Simulation summary

Ti3MoPt (Cmcm, No. 63) | PBEsol | volume: 15.2 Å³/atom